Task: estimate the optB88-vdW result for Y2Zr2BiSb (Cmcm, no. 63).
Answer: DOS near E_F (about ±0.4 eV) 0.949 states/eV per atom